Computed values

gas-phase reaction Ru(dmpd)2 + SiH(NH2)3 → RuH(dmpd) + Si(NH2)3(CH(C(CH2)(CH3))2), second reactant: a molecular model of a hydride on nitride; surface modeled: silicon nitride; dmpd: 2,4-dimethylpentadienyl | PBE0-D3(BJ)//ωB97X-D3(BJ) (remark: not checked against measurements) | 298 K reaction enthalpy: 237.4 kJ/mol
the gas-phase protolysis GeCl(NH2)3 + NH3 → Ge(NH2)4 + HCl | ωB97M-V//ωB97X-D3(BJ) | 298 K reaction enthalpy: 62.5 kJ/mol | Gibbs free energy of reaction at 100 °C and 1 bar: 71.1 kJ/mol | Gibbs free energy of reaction at 200 °C and 1 bar: 72.7 kJ/mol | Gibbs free energy of reaction at 300 °C and 1 bar: 73.9 kJ/mol | Gibbs free energy of reaction at 400 °C and 1 bar: 74.9 kJ/mol
gas-phase formation of RuO(NH2)2F2 and HF from RuO(NH2)F3 and NH3 by protonolysis | ωB97M-V//ωB97X-D3(BJ) (remark: this method missed its lab check on transition metals' reaction enthalpies) | 298 K reaction enthalpy: -37.5 kJ/mol | Gibbs free energy of reaction at 100 °C and 1 bar: -30.5 kJ/mol | Gibbs free energy of reaction at 200 °C and 1 bar: -29.0 kJ/mol | Gibbs free energy of reaction at 300 °C and 1 bar: -27.7 kJ/mol | Gibbs free energy of reaction at 400 °C and 1 bar: -26.6 kJ/mol
gas-phase ligand exchange TaH3Cp2 + AlCl3 → TaH2Cp2Cl + AlHCl2 | PBE0-D3(BJ)//ωB97X-D3(BJ) (remark: not checked against measurements) | 298 K reaction enthalpy: 60.5 kJ/mol